{"formula": "rhombohedral lanthanum lutetium oxide", "sg": "R3̄c", "xc": "PBEsol", "volume [Å³ per atom]": 14.5}
{"formula": "monoclinic yttrium orthoniobate", "sg": "P2₁", "xc": "SevenNet-l3i5 (machine-learned potential)", "remark": "without LO-TO splitting", "top optical phonon [cm⁻¹]": 726, "experiment": "YNbO4 (M fergusonite (monoclinic), C2/c): highest zone-centre phonon = 815 cm⁻¹ (powder, Raman-active modes only, Raman spectroscopy)"}